First-principles data

Ta2Al3 (C2/m) | mTASK | density of states within about 0.4 eV of the Fermi level: 0.346 states/eV per atom
Ag2 Al3 Cu1 Mo1 W1 (P4mm, no. 99), 1 + 1 superlattice | DFT-LDA (remark: doubtful: the average over energy may be far from the value at the Fermi level itself, and can even change the other way) | density of states within about 0.4 eV of the Fermi level: 0.617 states/eV per atom
Cd1 Hg1 Pb2 S3 Se1 (R3m, no. 160), 1 + 1 superlattice | r2SCAN+rVV10 (remark: doubtful: it includes the strain energy of another functional's geometry) | energy of formation: -0.6 eV/atom
Au6 Nb1 Ta1 Zn4 (P4/mmm, no. 123), 2 + 2 superlattice | DFT (PBEsol) | density of states within about 0.4 eV of the Fermi level: 0.407 states/eV per atom
Mn1 Ni6 Sn1 (P4/mmm, no. 123), 1 + 1 superlattice | PBEsol+SOC | density of states within about 0.4 eV of the Fermi level: 1.040 states/eV per atom | largest spin moment on one atom: 3.077 μB | largest orbital moment on one atom, in size: 0.018 μB
TaFe2Ni2Zn (P-4m2), 2 + 2 superlattice | DFT-LDA | density of states within about 0.4 eV of the Fermi level: 0.987 states/eV per atom | spin polarisation near the Fermi level: -6.96 % | largest spin moment on one atom: 0.478 μB
Pt2Ge2TeSe (P21), 2 + 2 superlattice | r2SCAN0 | computed band gap: 1.3 eV
Al1 Co4 Ga1 Nb2 (P4/nmm, no. 129), 2 + 2 superlattice | DFT (PBEsol) | net moment: 0.5 μB/atom
Cu5 In1 Pb1 Pt5 (Pmm2, no. 25), 2 + 2 superlattice | DFT (PBEsol) | density of states within about 0.4 eV of the Fermi level: 0.424 states/eV per atom
Ca1 Ge2 O6 Sr1 (P4/mmm, no. 123), 1 + 1 superlattice | RPA@r2SCAN | energy of formation: -2.5 eV/atom
Ag1 Hf2 Mg1 Pd2 Zr2 (P4mm, no. 99), 1 + 1 superlattice | PET-MAD-S 1.6 (machine-learned potential) | elastic constant C44: 64.48 GPa | Poisson's ratio (Hill average): 0.290 | longitudinal speed of sound in a polycrystal: 3.906 km/s | transverse speed of sound in a polycrystal: 2.122 km/s | elastic Debye temperature: 261.6 K
Ni2 Pt2 Ti1 (P2/m, no. 10), 1 + 1 superlattice | mBEEF (remark: doubtful: it includes the strain energy of another functional's geometry) | energy of formation: -0.3 eV/atom
V3 W1 Zr2 (R-3m, no. 166) | PET-OMat-S (machine-learned potential) | shear modulus (Hill average): 22.90 GPa | Young's modulus (Hill average): 65.03 GPa | elastic constant C11: 158.7 GPa | elastic constant C12: 110.1 GPa | elastic constant C13: 123.1 GPa | elastic constant C33: 206.3 GPa
Ca1 Mg1 O6 Sn2 (Amm2, no. 38), 1 + 1 superlattice | HSE06 hybrid DFT | energy of formation: -2.1 eV/atom
Ba1 Bi2 Cd2 H2 Sr1 (P4mm, no. 99), 1 + 1 superlattice | mTASK | mean electron mass: 0.18 m_e
HfZrB (P2/m), 1 + 1 superlattice | MACE-MPA-0 (machine-learned potential) | volume: 17 Å³/atom
Bi1 Br2 Sb1 Sr4 (P21/m, no. 11), 2 + 2 superlattice | r2SCAN meta-GGA | volume: 38 Å³/atom
C4 Cu2 K1 Rb1 (P4/mmm, no. 123), 1 + 1 superlattice | DFT (PBEsol) (remark: doubtful) | mean electron mass: 0.49 m_e
As1 P1 S2 U2 (P4/nmm, no. 129), 1 + 1 superlattice | r2SCAN meta-GGA | energy of formation: -1.5 eV/atom
Ge1 Ir4 Sc2 Sn1 (P4/mmm, no. 123), 1 + 1 superlattice | WC | density of states within about 0.4 eV of the Fermi level: 0.258 states/eV per atom
Co1 Cr3 (Pm-3n, no. 223) | r2SCAN meta-GGA | volume: 11 Å³/atom
InCu (P63/mmc) | HSE06 hybrid DFT | volume: 19 Å³/atom
CsKBa2Sb2 (P-6m2), 2 + 2 superlattice | DFT-LDA (remark: doubtful: it includes the strain energy of another functional's geometry) | energy of formation: -0.8 eV/atom
Rb1 S2 Sc1 (R3m, no. 160) | DFT (PBEsol) | mean electron mass: 0.74 m_e